When a neutral vacant Ti site (Va_Ti) (8-fold site) in Ti₅P₃ (titanium phosphide) in P6₃/mcm (32-atom cell, P-rich growth conditions) is calculated with DFT (PBEsol), the ΔE_f is -0.2 eV.
We ran HSE06+D3 on HfTi₂S₃Se₃ in Cm and found that its average distance between Ti and its 6 nearest neighbours is 2.486 Å.
We ran r2SCAN+rVV10 on Au incorporated on the Nb sublattice (Au_Nb) in Nb₂AlC MAX phase (1/16 substitution) and found that its N(E) within ~0.4 eV of E_F is 0.363 states/eV per atom.
When the (110) surface of Au2GaSb in I-42d (6.4 Å film) is calculated with rMS-RPBEl (remark: doubtful: it includes the strain energy of another functional's geometry), the surface energy γ is 0.3 J/m2.
We ran DFT (PBEsol) on Ni₃InSn₂ intermetallic in P6/mmm and found that its N(E) within ~0.4 eV of E_F is 0.434 states/eV per atom.
When RuCoGaGe (ruthenium cobalt gallium germanide) in F4̄3m is calculated with DFT-LDA (remark: doubtful: it includes the strain energy of another functional's geometry), the enthalpy of formation is -0.3 eV atom⁻¹.
When a (100)-oriented surface of Ta₂Ge (tantalum germanide) in Pnma (d_slab = 13.6 Å) is calculated with DFT (PBEsol), the N(E) within ~0.2 eV of E_F is 0.580 states/eV per atom.
When neutral interstitial H (Hᵢ) in Ga₈Te₄SeS₃ in Pm (supercell size: 32 atoms, reference: pure elements) is calculated with r2SCAN+D3(BJ), the ΔE_f is 1.4 eV.
When a (101)-oriented surface of Nb₅W₄Al intermetallic in P4/mmm (d_slab = 9.5 Å) is calculated with HSE06 hybrid DFT, the computed bandgap energy is 0.0 eV.
When gadolinium aluminate in Imma is calculated with PBEsol+SOC (remark: doubtful), the largest local magnetic moment (spin contribution) is 6.745 μB and the largest absolute orbital contribution to an atom's magnetic moment is 0.016 μB. Measurements on GdAlO3 (Pnma) find an ordered moment of 6.1 μB (for Gd, below 0.83 of the Néel temperature, neutron diffraction).
When the (010) surface of NiGeP3 in Cc (15.8 Å film) is calculated with r2SCAN meta-GGA, the avg. NN distance r_NN is 2.227 Å, the vertical distance between the film's topmost and bottommost nuclei is 14.45 Å and the minimum atomic pair distance r_min is 2.094 Å.
We ran r2SCAN meta-GGA on Se substituting for Te (4-fold site) in Ir3Te8 in R-3 (1 in 32) and found that its N(E) within ~0.4 eV of E_F is 0.314 states/eV per atom.
We ran HSE06 hybrid DFT on Ti₂Nb₄CN₅ in P1 and found that its N(E) within ~0.4 eV of E_F is 0.341 states/eV per atom.
We ran OFR2 on Ir incorporated on the Si sublattice (Ir_Si) (site 2 of 5) in 15R-silicon carbide (1/20 substitution) (remark: doubtful) and found that its total magnetization of the cell is 0.219 μB and its largest local magnetic moment (spin contribution) is 0.094 μB.
We ran HSE06 hybrid DFT on a neutral P vacancy (5-fold site) in Sr2ScPd7P3 in I-4m2 (26-atom cell, from the pure elements) (remark: doubtful: it includes the strain energy of another functional's geometry) and found that its ΔE_f is 2.4 eV.
When Ni incorporated on the Pd sublattice (Ni_Pd) in Pd₂Cu₃ intermetallic in C2/m (1/12 substitution) is calculated with r2SCAN meta-GGA, the substitution energy E_sub is 0.5 eV.
We ran DFT (PBEsol) on a (100) film of Ba2TiSe4 (about 7 Å thick (on the ordered crystal's own axes)) (remark: doubtful: the gap is so narrow that the bands may be crossed or inverted) and found that its computed bandgap energy is 0.0 eV.
When S incorporated on the Te sublattice (S_Te) (6-fold site) in potassium tritelluride in Pnma (1/24 substitution) is calculated with MS1 (remark: doubtful: it includes the strain energy of another functional's geometry), the substitution energy E_sub is 0.2 eV.
We ran r2SCAN meta-GGA on NaBa₃P (sodium barium phosphide) in P6₃/mmc and found that its crystal density is 2.816 g cm⁻³, its avg. NN distance r_NN is 3.393 Å, its lattice constant a is 8.965 Å, its unit-cell parameter c is 7.895 Å and its average distance between P and its 6 nearest neighbours is 3.119 Å.
When NaAlPb₂O₆ (sodium aluminum lead oxide) in R3 is calculated with HSE06 hybrid DFT, the cell volume per atom is 12 Å³ per atom.
When the (111) surface of Rb2PdF6 in Fm-3m (19.8 Å film) is calculated with HSE06 hybrid DFT, the E_vac − E_CBM is 3.9 eV.
We ran DFT (PBEsol) on BaCa₄Te₅ (barium calcium telluride) in C2/m and found that its enthalpy of formation is -1.7 eV atom⁻¹.
When Pd₆Au₃In₂Sb (palladium gold indium antimonide) in Immm is calculated with PET-MAD-S 1.6 (machine-learned potential) (remark: without LO-TO splitting), the highest-frequency Γ mode without LO–TO splitting is 170 1/cm.
When the (10-11) surface of A-type Y2O3 in P-3m1 (5.5 Å film) is calculated with DFT (PBEsol), the E_vac − E_CBM is 1.6 eV. In experiments on Y2O3 (Ia-3), the electron affinity is 1.84 eV.
We ran r2SCAN+rVV10 on Si incorporated on the N sublattice (Si_N) (site 2 of 4) in AlB₂N₂P in P3m1 (6.25% Si doping) and found that its N(E) within ~0.4 eV of E_F is 0.083 states/eV per atom.
When a (001)-oriented surface of Ni₂Cu intermetallic in I4₁/amd (d_slab = 20.9 Å) is calculated with HSE06 hybrid DFT (remark: doubtful), the work function φ is 4.1 eV.
We ran MACE-MPA-0 (machine-learned potential) on PdNiSb4 in P21/c and found that its enthalpy of formation is -0.3 eV atom⁻¹.
When LaMnAl3 in R-3m is calculated with r2SCAN meta-GGA, the lattice constant a is 6.517 Å and the unit-cell parameter c is 7.985 Å.
We ran r2SCAN meta-GGA on CoPdNi₂ intermetallic in I4̄m2 and found that its N(E) within ~0.4 eV of E_F is 1.073 states/eV per atom, its electron spin polarization in an energy window around E_F is -73.84 % and its largest local magnetic moment (spin contribution) is 2.084 μB.
When La₄H₁₁F in Cm is calculated with DFT (PBEsol), the effective mass of electrons is 0.93 m_0.
We ran DFT (PBEsol) on a neutral In vacancy (site 2 of 6) in In6P2AsSb3 in Pmm2 (24-atom cell, from the pure elements) and found that its ΔE_f is 2.5 eV.
When Mo incorporated on the Ta sublattice (Mo_Ta) (site 1 of 2) in TiTaC (titanium tantalum carbide) in R3m (1/8 substitution) is calculated with r2SCAN+SOC, the N(E) within ~0.4 eV of E_F is 0.626 states/eV per atom.